Relaxed structures from a DFT study of the aqueous equilibrium [Zr(C4H3O6)(OH)(H2O)4] ⇌ [Zr(C4H3O6)(OH)2(H2O)2]⁻ + H2O + H⁺; ligand, in any protonation state: L-tartrate

They can include metastable forms and fragments. Learned potentials proposed many of the starting structures.

A dissolved species (4 C, 11 H, 11 O and 1 Zr atoms, charge -1, singlet), relaxed in B3LYP-D4 in a continuum of water:
27
pbc="F F F"
Zr 1.759 -1.003 0.72
O -0.381 -0.806 0.597
C -1.328 0.022 0.844
O -1.301 0.855 1.767
C -2.515 -0.04 -0.129
O -2.815 -1.367 -0.511
C -2.216 0.825 -1.386
O -2.113 2.189 -1.044
C -0.937 0.339 -2.102
O -0.019 1.197 -2.243
O -0.887 -0.863 -2.461
H -3.398 0.381 0.371
H -3.066 0.667 -2.074
O 1.739 -1.697 -1.16
O 1.185 0.204 2.628
O 1.752 -2.734 1.729
O 3.671 -0.491 1.04
O 1.634 1.171 -0.134
H -2.164 -1.617 -1.201
H -1.222 2.462 -1.344
H 0.969 -1.524 -1.734
H 1.768 0.93 2.9
H 0.279 0.593 2.492
H 1.945 -2.876 2.666
H 4.106 0.372 1.078
H 1.064 1.25 -0.944
H 2.492 1.559 -0.365

A dissolved species (4 C, 7 H, 9 O and 1 Zr atoms, charge -1, singlet), relaxed in B3LYP-D4 in a continuum of water:
21
pbc="F F F"
Zr 0.955 -1.364 -0.722
O 0.425 0.625 -1.535
C 0.028 1.62 -0.821
O -0.352 2.707 -1.263
C 0.008 1.348 0.694
O 0.952 0.317 1.004
C -1.374 0.855 1.174
O -2.276 1.933 1.229
C -1.95 -0.299 0.332
O -3.168 -0.311 0.119
O -1.126 -1.195 -0.069
H 0.255 2.265 1.245
H -1.206 0.433 2.184
O 2.872 -0.859 -1.055
O 0.526 -2.479 -2.325
O 1.302 -2.718 0.711
H 1.836 0.703 1.118
H -3.134 1.589 0.917
H 3.191 -0.03 -1.437
H 0.991 -2.504 -3.173
H 1.246 -2.636 1.673

A dissolved species (4 C, 7 H, 9 O and 1 Zr atoms, charge -1, singlet), relaxed in B3LYP-D4 in a continuum of water:
21
pbc="F F F"
Zr 1.288 -0.366 0.831
O 0.437 1.29 -0.407
C -0.572 1.333 -1.199
O -1.17 2.372 -1.515
C -1.058 0.009 -1.824
O -2.349 0.166 -2.371
C -1.008 -1.198 -0.848
O 0.335 -1.499 -0.567
C -1.726 -0.856 0.477
O -0.92 -0.44 1.395
O -2.955 -0.95 0.594
H -0.327 -0.23 -2.621
H -1.518 -2.044 -1.338
O 3.08 -0.195 -0.025
O 1.75 -1.614 2.317
O 1.318 1.37 2.317
H -2.511 1.127 -2.411
H 3.42 0.107 -0.877
H 1.274 -2.045 3.04
H 1.973 1.376 3.034
H 1.24 2.284 1.996

A dissolved species (4 C, 9 H, 10 O and 1 Zr atoms, charge -1, singlet), relaxed in B3LYP-D4 in a continuum of water:
24
pbc="F F F"
Zr -0.035 1.014 1.632
O 0.241 -2.794 -2.291
C 0.094 -2.103 -1.26
O -0.688 -2.376 -0.301
C 0.925 -0.799 -1.19
O 1.17 -0.364 0.151
C 0.257 0.38 -1.94
O 0.22 0.134 -3.323
C -1.149 0.686 -1.404
O -2.109 0.618 -2.18
O -1.235 1.003 -0.164
H 1.891 -0.983 -1.679
H 0.882 1.266 -1.733
O 0.838 2.714 1.019
O 1.385 0.386 2.891
O -1.354 1.787 2.921
O -1.17 -0.971 1.794
H 1.796 -0.965 0.587
H -0.724 0.096 -3.571
H 0.595 3.258 0.257
H 2.126 -0.228 2.804
H -2.019 1.295 3.424
H -0.965 -1.549 0.979
H -0.975 -1.508 2.578

A dissolved species (4 C, 11 H, 11 O and 1 Zr atoms, charge -1, singlet), relaxed in B3LYP-D4 in a continuum of water:
27
pbc="F F F"
Zr -2.131 -0.963 -0.625
O -0.145 -1.101 0.237
C 1.071 -0.861 -0.082
O 1.526 -0.944 -1.237
C 1.977 -0.395 1.056
O 1.815 -1.279 2.153
C 1.615 1.049 1.497
O 2.406 1.385 2.622
C 1.833 2.065 0.359
O 0.966 2.111 -0.562
O 2.871 2.762 0.423
H 3.02 -0.406 0.7
H 0.556 1.061 1.798
O -3.132 -0.585 1.077
O -3.554 -0.502 -1.958
O -1.464 1.222 -0.627
O -2.292 -2.958 -0.595
O -0.788 -1.05 -2.532
H -3.263 0.287 1.474
H -3.469 -0.324 -2.905
H 0.167 -1.02 -2.243
H -1.92 1.831 -1.227
H -1.692 -3.624 -0.232
H 2.307 -0.903 2.901
H 3.128 1.946 2.274
H -0.501 1.535 -0.559
H -0.906 -0.342 -3.185

A dissolved species (4 C, 7 H, 9 O and 1 Zr atoms, charge -1, singlet), relaxed in B3LYP-D4 in a continuum of water:
21
pbc="F F F"
Zr -0.75 1.264 -1.011
O -0.73 -0.915 -1.323
C -0.453 -1.781 -0.41
O -0.355 -2.998 -0.591
C -0.191 -1.179 0.982
O -0.864 0.081 1.088
C 1.309 -0.912 1.227
O 1.976 -2.123 1.491
C 2.001 -0.143 0.086
O 1.334 0.796 -0.473
O 3.163 -0.457 -0.202
H -0.549 -1.864 1.761
H 1.352 -0.242 2.108
O -0.58 2.948 0.053
O -2.761 1.16 -1.041
O -0.327 1.837 -2.877
H -3.357 1.778 -0.595
H -0.893 1.803 -3.66
H -0.377 3.07 0.991
H 2.839 -2.061 1.04
H -1.787 -0.061 1.357

A dissolved species (4 C, 9 H, 10 O and 1 Zr atoms, charge -1, singlet), relaxed in B3LYP-D4 in a continuum of water:
24
pbc="F F F"
Zr 0.159 -1.165 -0.464
O -0.556 -1.027 1.684
C -1.103 0.095 2
O -1.484 0.41 3.135
C -1.195 1.073 0.808
O -1.262 0.32 -0.371
C 0.121 1.879 0.776
O 1.12 0.862 0.624
C 0.115 2.893 -0.387
O -0.595 3.91 -0.228
O 0.818 2.632 -1.409
H -2.051 1.753 0.933
H 0.273 2.425 1.72
O -1.035 -3.039 0.132
O 1.286 0.129 -1.976
O 1.891 -1.932 0.219
O -0.245 -2.042 -2.248
H -0.857 -3.897 -0.287
H -0.848 -2.787 -2.374
H 2.41 -1.607 0.967
H 1.02 -0.047 -2.892
H -1.095 -3.194 1.09
H 1.142 1.117 -1.803
H 1.971 1.241 0.353

A dissolved species (4 C, 7 H, 9 O and 1 Zr atoms, charge -1, singlet), relaxed in B3LYP-D4 in a continuum of water:
21
pbc="F F F"
Zr 0.904 -1.342 0.214
O -0.358 -1.64 -1.551
C -0.765 -0.559 -2.146
O -1.573 -0.527 -3.076
C -0.157 0.723 -1.526
O 1.055 0.362 -0.925
C -1.1 1.218 -0.406
O -1.222 0.093 0.473
C -0.474 2.441 0.3
O -0.542 3.531 -0.306
O 0.065 2.255 1.434
H -0.042 1.502 -2.296
H -2.084 1.5 -0.811
O 1.386 0.047 1.889
O 2.622 -2.265 -0.131
O -0.222 -2.603 1.266
H -1.171 -2.668 1.441
H 2.909 -3.134 0.186
H 0.875 0.922 1.787
H -1.376 0.402 1.381
H 1.27 -0.257 2.804

A dissolved species with 12 outer waters (4 C, 31 H, 21 O and 1 Zr atoms, charge -1, singlet), relaxed in B3LYP-D4 in a continuum of water:
57
pbc="F F F"
Zr 0.726 -1.284 0.213
O 0.072 0.57 -0.907
C -0.402 1.607 -0.316
O -0.761 2.651 -0.878
C -0.536 1.451 1.207
O 0.444 0.53 1.665
C -1.925 0.914 1.612
O -2.902 1.916 1.436
C -2.332 -0.373 0.878
O -3.522 -0.493 0.543
O -1.429 -1.251 0.681
H -0.396 2.428 1.691
H -1.84 0.639 2.68
O 2.625 -0.677 -0.14
O 0.418 -2.497 -1.352
O 1.148 -2.492 1.723
H 1.292 1.049 1.905
H -3.701 1.471 1.095
H 2.893 0.016 -0.78
H 0.527 -2.286 -2.309
H 1.65 -2.293 2.545
O 0.734 -1.833 -4.034
H 0.809 -0.852 -3.953
H -0.092 -1.984 -4.519
O -4.025 -2.802 -0.955
H -3.83 -1.997 -0.423
H -3.165 -3.282 -1.022
O -3.332 3.399 3.755
H -3.294 4.331 3.493
H -3.196 2.902 2.917
O 2.524 1.932 2.222
H 2.613 2.458 1.388
H 3.249 1.266 2.193
O -1.659 -4.222 -1.189
H -0.884 -3.599 -1.23
H -1.517 -4.739 -0.383
O -0.515 3.082 -3.602
H -0.072 3.938 -3.701
H -0.611 2.955 -2.626
O 1.068 0.813 -3.404
H 0.657 0.685 -2.512
H 0.602 1.615 -3.733
O 4.133 -0.282 1.995
H 5.077 -0.359 1.795
H 3.639 -0.495 1.147
O 2.735 -1.708 3.872
H 3.351 -1.226 3.268
H 3.265 -2.42 4.259
O 3.296 1.359 -1.95
H 2.586 1.217 -2.626
H 4.134 1.389 -2.435
O -5.81 -4.354 0.424
H -6.527 -4.54 -0.2
H -5.173 -3.793 -0.087
O 2.616 3.318 -0.146
H 2.858 2.652 -0.833
H 1.707 3.579 -0.362

A dissolved species with 12 outer waters (4 C, 31 H, 21 O and 1 Zr atoms, charge -1, singlet), relaxed in B3LYP-D4 in a continuum of water:
57
pbc="F F F"
Zr 1.088 -0.783 -0.263
O -0.15 0.947 -0.906
C -0.691 1.745 -0.061
O -1.432 2.694 -0.359
C -0.396 1.422 1.413
O 0.85 0.732 1.493
C -1.493 0.532 2.057
O -2.637 1.268 2.395
C -1.812 -0.738 1.242
O -2.964 -1.188 1.227
O -0.827 -1.286 0.627
H -0.347 2.353 1.993
H -1.044 0.17 2.999
O 2.756 0.239 -0.799
O 0.897 -1.841 -1.975
O 1.964 -2.133 0.974
H 1.601 1.415 1.57
H -3.244 1.413 1.617
H 3.527 0.342 -0.198
H 1.517 -1.599 -2.696
H 2.057 -3.029 0.593
O -2.337 2.351 -2.934
H -2.765 3.168 -3.231
H -1.966 2.564 -2.041
O -4.08 0.144 4.459
H -3.572 0.561 3.724
H -4.137 0.832 5.137
O 3.053 -0.607 -3.416
H 3.824 -1.188 -3.503
H 3.103 -0.257 -2.493
O 3.845 -1.429 2.735
H 3.146 -1.759 2.103
H 4.46 -2.169 2.847
O -3.616 -1.925 -1.405
H -2.813 -2.273 -1.863
H -3.355 -1.811 -0.466
O 2.4 2.941 -1.11
H 2.506 1.956 -1.131
H 3.184 3.289 -1.56
O 2.726 2.512 1.616
H 3.524 1.935 1.562
H 2.632 2.86 0.698
O -4.331 0.675 -1.932
H -4.002 -0.252 -1.824
H -3.605 1.185 -2.358
O -1.449 -2.9 -2.806
H -1.356 -3.856 -2.681
H -0.581 -2.519 -2.508
O 4.679 0.623 1.198
H 4.496 -0.146 1.803
H 5.642 0.715 1.151
O -4.486 1.796 0.527
H -4.435 1.362 -0.368
H -5.324 1.489 0.904
O 1.74 -4.366 -0.958
H 2.574 -4.621 -1.38
H 1.456 -3.556 -1.437

A dissolved species with 12 outer waters (4 C, 31 H, 21 O and 1 Zr atoms, charge -1, singlet), relaxed in B3LYP-D4 in a continuum of water:
57
pbc="F F F"
Zr -0.179 -0.332 -0.591
O -1.081 1.511 -1.578
C -2.256 1.729 -2.04
O -2.8 2.845 -2.078
C -3.031 0.529 -2.61
O -4.388 0.855 -2.801
C -2.883 -0.762 -1.756
O -1.553 -1.205 -1.811
C -3.246 -0.479 -0.285
O -2.221 -0.181 0.439
O -4.414 -0.506 0.127
H -2.547 0.295 -3.577
H -3.577 -1.512 -2.17
O 1.489 -0.053 -1.657
O 0.388 -1.81 0.646
O 0.297 1.224 0.972
H -4.456 1.824 -2.71
H 1.825 0.798 -2.033
H -0.191 -2.27 1.307
H 1.015 0.928 1.583
H 0.506 2.127 0.623
O -1.732 5.073 -0.76
H -1.755 5.811 -1.387
H -2.103 4.306 -1.256
O 2.296 -3.775 1.034
H 3.186 -3.478 0.736
H 1.68 -3.056 0.758
O 4.768 2.094 -0.791
H 5.586 1.913 -1.278
H 4.465 1.212 -0.457
O -6.504 -1.517 -1.367
H -5.741 -1.16 -0.854
H -6.852 -2.235 -0.818
O 3.687 -0.292 0.002
H 3.282 -0.244 0.896
H 2.906 -0.286 -0.608
O -0.995 -2.968 2.702
H -1.324 -2.099 3.025
H -0.156 -3.147 3.184
O 0.537 3.427 -0.602
H -0.02 4.229 -0.51
H -0.076 2.812 -1.077
O 1.562 -3.597 3.669
H 1.937 -3.662 2.754
H 2.003 -2.832 4.067
O 4.734 -2.817 0.072
H 4.424 -1.877 0.017
H 5.453 -2.806 0.722
O -2.019 -0.415 3.167
H -2.152 -0.26 2.2
H -1.316 0.204 3.417
O 2.085 -0.316 2.284
H 2.192 -0.553 3.217
H 1.519 -1.015 1.879
O 2.501 2.438 -2.374
H 1.9 2.952 -1.795
H 3.344 2.381 -1.867

A dissolved species with 12 outer waters (4 C, 31 H, 21 O and 1 Zr atoms, charge -1, singlet), relaxed in B3LYP-D4 in a continuum of water:
57
pbc="F F F"
Zr -0.15 -0.377 -0.582
O -0.926 1.426 -1.734
C -2.065 1.659 -2.273
O -2.555 2.791 -2.42
C -2.864 0.453 -2.795
O -4.195 0.82 -3.074
C -2.813 -0.779 -1.848
O -1.501 -1.278 -1.806
C -3.232 -0.379 -0.419
O -2.23 -0.078 0.335
O -4.419 -0.327 -0.068
H -2.347 0.132 -3.72
H -3.518 -1.528 -2.243
O 1.577 -0.253 -1.582
O 0.288 -1.776 0.79
O 0.325 1.273 0.884
H -4.227 1.794 -3.046
H 1.965 0.553 -2.004
H -0.344 -2.16 1.452
H 0.998 0.995 1.552
H 0.587 2.141 0.485
O 2.722 2.136 -2.435
H 3.54 2.078 -1.888
H 2.121 2.716 -1.921
O -1.426 5.089 -1.281
H -1.344 5.74 -1.994
H -1.817 4.292 -1.71
O 4.587 -3.035 0.504
H 4.332 -2.087 0.368
H 5.272 -3.013 1.19
O -2.195 -0.113 3.079
H -2.263 -0.023 2.097
H -1.492 0.505 3.331
O 1.214 -3.434 3.972
H 1.627 -3.576 3.082
H 1.692 -2.683 4.352
O -6.474 -1.311 -1.626
H -5.722 -0.965 -1.09
H -6.893 -1.974 -1.058
O 2.06 -3.809 1.392
H 2.979 -3.577 1.124
H 1.499 -3.077 1.043
O 0.732 3.344 -0.833
H 0.215 4.177 -0.842
H 0.112 2.72 -1.286
O 1.977 -0.241 2.388
H 2.025 -0.415 3.34
H 1.4 -0.942 2.002
O 3.687 -0.469 0.195
H 3.247 -0.33 1.062
H 2.934 -0.472 -0.45
O -1.251 -2.727 2.837
H -1.557 -1.826 3.09
H -0.45 -2.914 3.377
O 4.955 1.74 -0.814
H 4.554 0.959 -0.355
H 5.049 2.417 -0.127

A dissolved species with 12 outer waters (4 C, 35 H, 23 O and 1 Zr atoms, charge -1, singlet), relaxed in B3LYP-D4 in a continuum of water:
63
pbc="F F F"
Zr 0.441 -1.223 -0.255
O -1.673 -1.041 -0.736
C -2.787 -0.748 -0.182
O -2.977 -0.737 1.05
C -3.938 -0.395 -1.142
O -4.239 -1.493 -1.984
C -3.613 0.865 -1.98
O -3.375 1.98 -1.141
C -2.422 0.651 -2.934
O -1.48 1.491 -2.847
O -2.486 -0.317 -3.731
H -4.828 -0.184 -0.534
H -4.496 1.054 -2.615
O 0.937 -1.653 -2.107
O -0.431 -0.484 1.787
O 0.244 -3.082 0.489
O 2.251 -0.714 0.502
O 0.274 1.049 -0.802
H -3.63 -1.442 -2.753
H -2.519 2.35 -1.439
H 0.628 -1.495 -3.03
H -0.364 0.503 1.877
H -1.41 -0.654 1.726
H 0.734 -3.398 1.283
H 2.447 -0.303 1.375
H -0.331 1.252 -1.555
H 1.184 1.393 -1.026
O 2.878 1.53 -1.058
H 3.132 2.252 -0.435
H 2.887 0.708 -0.516
O 3.825 -2.913 0.894
H 3.303 -2.096 0.685
H 4.666 -2.592 1.251
O -0.45 2.213 1.596
H -1.434 2.301 1.647
H -0.248 1.99 0.659
O -0.004 -1.122 -4.632
H 0.407 -0.238 -4.749
H -0.927 -0.89 -4.368
O 2.928 0.403 2.958
H 2.589 1.332 2.992
H 3.881 0.46 3.121
O -3.202 2.116 1.63
H -3.259 1.165 1.832
H -3.345 2.124 0.657
O 1.85 -3.796 2.67
H 2.637 -3.541 2.137
H 1.628 -2.985 3.187
O 0.711 1.587 -4.488
H 0.499 2.117 -5.271
H -0.11 1.602 -3.936
O 3.478 3.579 0.698
H 2.93 3.396 1.498
H 4.395 3.549 1.009
O 1.846 2.903 2.818
H 0.938 2.748 2.453
H 1.737 3.473 3.593
O 1.09 -1.441 3.937
H 1.83 -0.822 3.749
H 0.431 -1.183 3.257
O -2.238 -4.195 0.41
H -1.324 -3.808 0.439
H -2.098 -5.152 0.38

A dissolved species with 12 outer waters (4 C, 35 H, 23 O and 1 Zr atoms, charge -1, singlet), relaxed in B3LYP-D4 in a continuum of water:
63
pbc="F F F"
Zr 0.653 -1.137 0.109
O -1.435 -0.779 0.127
C -2.31 0.053 0.569
O -2.252 0.595 1.682
C -3.437 0.39 -0.418
O -3.755 -0.711 -1.247
C -3.052 1.612 -1.297
O -2.926 2.779 -0.514
C -1.756 1.349 -2.093
O -0.833 2.198 -1.933
O -1.7 0.315 -2.8
H -4.336 0.655 0.156
H -3.873 1.732 -2.025
O 0.664 -1.138 -1.905
O 0.248 -0.423 2.312
O 0.429 -3.12 0.439
O 2.593 -1.078 0.763
O 0.812 1.141 -0.021
H -3.06 -0.756 -1.94
H -2.022 3.115 -0.688
H -0.074 -0.675 -2.355
H 0.942 0.224 2.591
H -0.626 0.039 2.325
H 1.139 -3.598 0.902
H 2.797 -0.473 1.504
H 0.307 1.597 -0.73
H 1.686 1.606 0.091
O 0.766 -2.642 4.002
H 1.516 -3.002 3.479
H 0.546 -1.813 3.528
O 2.856 4.198 -1.626
H 2.247 4.921 -1.412
H 2.358 3.619 -2.264
O -1.33 -3.77 2.469
H -0.701 -3.461 3.158
H -0.841 -3.549 1.641
O -1.561 -6.498 2.647
H -1.445 -5.516 2.58
H -0.666 -6.857 2.559
O 2.51 1.025 2.717
H 2.767 1.687 2.04
H 2.964 1.275 3.535
O 4.411 0.155 -0.812
H 5.309 -0.187 -0.694
H 3.817 -0.421 -0.261
O 1.55 2.514 -3.312
H 2.032 1.652 -3.254
H 0.678 2.34 -2.888
O 3.176 2.344 0.346
H 3.102 3.091 -0.301
H 3.771 1.683 -0.076
O -6.198 -0.385 -2.553
H -6.709 -1.185 -2.362
H -5.341 -0.523 -2.089
O -4.889 4.64 -1.138
H -4.178 4.007 -0.889
H -4.973 5.225 -0.371
O 2.814 0.071 -3.103
H 3.477 0.12 -2.38
H 2.057 -0.416 -2.691
O 2.761 -3.452 2.178
H 3.656 -3.79 2.327
H 2.868 -2.611 1.669

A dissolved species with 12 outer waters (4 C, 33 H, 22 O and 1 Zr atoms, charge -1, singlet), relaxed in B3LYP-D4 in a continuum of water:
60
pbc="F F F"
Zr -0.373 -0.683 -0.137
O -1.41 -0.516 1.808
C -1.779 0.679 2.136
O -2.15 1.005 3.269
C -1.651 1.681 0.973
O -1.682 0.954 -0.225
C -0.246 2.31 1.086
O 0.613 1.182 0.973
C -0.043 3.345 -0.034
O -0.67 4.424 0.083
O 0.722 3.048 -0.999
H -2.434 2.452 1.032
H -0.11 2.814 2.057
O -1.144 -2.72 0.411
O 0.866 0.509 -1.674
O 1.418 -1.433 0.498
O -0.962 -1.46 -1.961
H -0.662 -3.46 -0.057
H -1.671 -2.12 -1.951
H 2.185 -0.874 0.679
H 0.444 0.513 -2.573
H -1.085 -2.953 1.381
H 0.883 1.476 -1.394
H 1.595 1.408 0.922
O -1.995 -1.513 4.737
H -2.731 -1.901 4.226
H -1.934 -0.613 4.351
O -1.798 4.92 -2.361
H -1.323 4.861 -1.496
H -1.121 5.196 -2.998
O 3.573 -0.055 -1.402
H 2.624 0.076 -1.627
H 4.063 0.383 -2.114
O 1.194 -2.984 -2.762
H 1.989 -2.47 -2.552
H 0.442 -2.382 -2.536
O -0.7 0.408 -3.901
H -0.954 -0.385 -3.37
H -1.303 1.11 -3.554
O -0.74 -3.498 2.95
H 0.228 -3.562 2.801
H -0.894 -2.776 3.591
O 1.734 -3.777 1.715
H 2.647 -3.881 2.02
H 1.688 -2.876 1.285
O 0.421 -4.641 -0.647
H 1.041 -4.525 0.104
H 0.814 -4.129 -1.392
O 3.204 1.618 0.807
H 3.321 2.519 0.427
H 3.447 1.018 0.063
O -3.728 -2.115 2.465
H -3.647 -3.019 2.126
H -2.941 -1.653 2.113
O 3.232 4.088 -0.494
H 2.346 3.825 -0.831
H 3.81 4.087 -1.271
O -2.38 2.159 -2.565
H -2.158 3.116 -2.524
H -2.123 1.789 -1.683

A dissolved species with 12 outer waters (4 C, 33 H, 22 O and 1 Zr atoms, charge -1, singlet), relaxed in B3LYP-D4 in a continuum of water:
60
pbc="F F F"
Zr -0.244 -1.705 0.165
O -0.911 -1.437 2.329
C -1.395 -0.278 2.597
O -1.591 0.161 3.741
C -1.626 0.582 1.34
O -1.761 -0.279 0.244
C -0.321 1.38 1.127
O 0.648 0.354 0.959
C -0.438 2.301 -0.102
O -1.16 3.313 0.018
O 0.197 1.971 -1.155
H -2.487 1.254 1.471
H -0.087 2.003 2.004
O -0.837 -3.736 0.975
O 0.716 -0.594 -1.553
O 1.646 -2.196 0.815
O -1.045 -2.698 -1.432
H -0.741 -4.512 0.371
H -1.102 -2.253 -2.296
H 1.924 -3.11 0.655
H 0.306 -0.768 -2.438
H -0.521 -3.968 1.883
H 0.62 0.391 -1.4
H 1.577 0.708 0.793
O -0.132 -3.729 3.6
H -0.399 -2.8 3.412
H 0.83 -3.678 3.72
O -1.011 5.124 -2.055
H -0.112 4.892 -2.375
H -1.138 4.486 -1.308
O 1.454 3.895 -2.675
H 1.034 3.166 -2.159
H 1.5 3.561 -3.583
O 4.202 0.355 2.882
H 5.086 -0.033 2.799
H 3.598 -0.41 3.094
O -0.747 -1.003 -3.794
H -0.309 -1.18 -4.639
H -1.059 -0.066 -3.836
O 0.594 -0.731 5.213
H 0.347 -1.488 5.765
H -0.244 -0.459 4.771
O 3.052 1.288 0.624
H 3.561 0.944 1.406
H 3.474 0.895 -0.155
O -2.424 4.045 -4.122
H -2.064 4.425 -4.938
H -1.944 4.511 -3.387
O 2.486 -1.666 3.356
H 2.096 -1.841 2.462
H 1.756 -1.342 3.931
O -3.457 0.442 -1.744
H -2.837 0.857 -2.381
H -2.866 0.172 -1
O -1.461 1.583 -3.383
H -1.799 2.436 -3.75
H -0.867 1.829 -2.641
O -0.788 -5.344 -1.211
H -0.872 -4.395 -1.502
H 0.091 -5.624 -1.509
